DFT results

r2SCAN meta-GGA predicts that trigonal calcium magnesium antimonide CaMg2Sb2 [P-3m1, trigonal] has an enthalpy of formation of -0.9 eV/atom.

DFT-LDA predicts that orthorhombic lanthanum manganese germanide LaMn2Ge2 [Fmmm, orthorhombic] has a theoretical VBM–CBM gap of 0.0 eV.